Calculated properties

We ran PBEsol on NiPd7Al8 (space group R3) and found that its volume is 14 Å3/atom.

When Cu₂ScLuO₂Se₂ (space group P4mm) is calculated with r2SCAN, the volume is 15 Å3/atom.

When Ta2RhNi8 (space group P-1) is calculated with HSE06, the volume is 12 Å3/atom.

We ran SevenNet-l3i5+D3(BJ) (machine-learned potential) on Rb2MgCl2I2 (space group I4/mmm) and found that its volume is 33 Å3/atom.

When Ni₄Pt₄Fe (space group I4/mmm) is calculated with MACE-MPA-0 (machine-learned potential), the volume is 13 Å3/atom.

We ran PBEsol on CuNiYLa (space group F4̄3m) and found that its volume is 21 Å3/atom.

When MnTiSb (space group Pnma) is calculated with PBEsol, the volume is 17 Å3/atom.

When Pb₃Mg₂S₄Se (space group R3̄m) is calculated with HSE06, the volume is 23 Å3/atom.